Computed values

[r²SCAN] gamma-CuTi-type ZrAg (100) surface, top layer ZrAg, then ZrAg: work function = 3.4 eV
[r²SCAN] LiMgAuSn (100) surface [F-43m], top layer a half layer of MgSn, then LiAu: work function = 4.0 eV
[r²SCAN] Pd25Ge9 [P-3], (10-10) surface, ending in Pd over Pd and Pd4Ge3: work function = 4.7 eV
[r²SCAN] Sc4Sb3Se (110) surface [Cmmm], top layer a half layer of SbSe, then 2 Sc: work function = 4.7 eV